{"formula": "monoclinic HfO2", "case": "Pd interstitial (Pd_i)", "xc": "DFT (r2SCAN)", "remark": "this charge state isn't settled", "palladium Bader net charge at a total defect charge of +3 [e]": 1.06}